crystal & case & method & remark & result \\
\hline
ligand-exchange reaction CpNi(allyl) + BH₃ → CpNiH + BH₂CH₂CHCH₂ in the gas phase & - & ωB97X-D3(BJ) & - & Ni–H internuclear separation for the new bond in the first-listed product 1.54 Å; Ni–H Mayer bond order in the first product (new bond) 0.97; net atomic charge of Ni in the first product by Hirshfeld partitioning 0.21 e; d(B–C) of the new bond in the second product 1.57 Å; Mayer bond index for the B-C bond formed in the second product 1.07; q_Hirshfeld(B) in product 2 0.10 e \\
ligand redistribution NiCl₂(g) + BH₃(g) → NiHCl(g) + BH₂Cl(g) & - & ωB97X-D3(BJ) & - & Ni–H internuclear separation for the new bond in the first-listed product 1.52 Å; Ni–H Mayer bond order in the first product (new bond) 0.96; net atomic charge of Ni in the first product by Hirshfeld partitioning 0.42 e \\
gas-phase ligand exchange between Ni(TMEDA)Cl₂ and Si₂H₆ to give NiH(TMEDA)Cl and SiH₃SiH₂Cl & tmeda: tetramethylethylenediamine & ωB97X-D3(BJ) & a ground state's spin is unsure & Ni–H internuclear separation for the new bond in the first-listed product 1.56 Å; Ni–H Mayer bond order in the first product (new bond) 0.90; net atomic charge of Ni in the first product by Hirshfeld partitioning 0.18 e \\
gaseous NiH2 & name: nickel dihydride & ωB97X-D3(BJ) & a ground state's spin is unsure & Ni–H interatomic distance (central atom to ligand) 1.539 Å; H-Ni-H bond angle 133 ° \\
gaseous NiHI & - & PBE0-D3(BJ) & - & d(Ni-H), centre to ligand 1.508 Å; d(Ni-I), centre to ligand 2.420 Å; q(Ni) of the central atom, IAO 0.92 e; Q_Bader of the central Ni 0.75 e \\
the gas-phase ligand exchange Ni(CH2CHCH2)2 + Si2H6 → NiH(CH2CHCH2) + CH2CHCH2SiH2SiH3 & - & ωB97X-D3(BJ) & - & Ni–H internuclear separation for the new bond in the first-listed product 1.49 Å; Ni–H Mayer bond order in the first product (new bond) 0.83; net atomic charge of Ni in the first product by Hirshfeld partitioning 0.13 e; d(Si–C) of the new bond in the second product 1.89 Å; Mayer bond index for the Si-C bond formed in the second product 1.04; Hirshfeld charge of the reaction-site Si atom in the second product 0.23 e \\
ligand-exchange reaction CpNi(allyl) + AlH₃ → CpNiH + AlH₂(CH₂CHCH₂) in the gas phase & - & ωB97X-D3(BJ) & - & Ni–H internuclear separation for the new bond in the first-listed product 1.54 Å; Ni–H Mayer bond order in the first product (new bond) 0.97; net atomic charge of Ni in the first product by Hirshfeld partitioning 0.21 e; d(Al–C) of the new bond in the second product 2.01 Å; Mayer bond index for the Al-C bond formed in the second product 1.56; q_Hirshfeld(Al) in product 2 0.39 e \\
gaseous NiH(acac)⁻ & doublet, anion of: (acetylacetonato)hydridonickel & ωB97X-D3(BJ) & - & Ni–H interatomic distance (central atom to ligand) 1.608 Å; shortest centre–ligand Ni–O bond distance 2.024 Å; longest Ni(center)–O(ligand) distance 2.036 Å; H-Ni-O bond angle (min.) 131 °; max. bond angle H-Ni-O 140 °; O-Ni-O bond angle 89 ° \\
gaseous NiH⁺ & triplet, cation of: nickel monohydride & ωB97X-D3(BJ) & - & Ni–H distance 1.481 Å \\